[GGA-PBE] Nb₂O₈TiV (space group C2/m, #12), [010], [001] shear strain component = +3%: density of states N(E) averaged over approximately EF ± 0.4 eV = 0.478 states/eV per atom, spin polarization P close to the Fermi level = 56.53 %, highest spin moment of any atom = 1.793 Bohr magnetons, E_strain = 3.003 meV/atom, shear stress component = 2.843 GPa
[PBE+D3(BJ)] ordered W₀.₇₅Mo₀.₂₅SeTe (space group Pmm2, #25), uniaxial strain ∥ [001]: +1%: computed band gap = 0.69 eV
[r2SCAN+D4] AlGaIn₄S₆, two-dimensional crystal (remark: doubtful): ionization potential = 6.45 eV
[LDA] C36 NbCo2 (space group P63/mmc): density of states N(E) averaged over approximately EF ± 0.4 eV = 1.508 states/eV per atom